Calculated properties

[HSE06] Ag5Cu (space group P4/mmm): theoretical band gap Eg = 0.0 eV
[HSE06] Ti3VC4 (space group Pm-3m): theoretical band gap Eg = 0.0 eV
[HSE06] Ti3CuB4 (space group Pmmm): theoretical band gap Eg = 0.0 eV
[PBEsol] CuZn2AlSe4 (space group I-42m): theoretical band gap Eg = 0.9 eV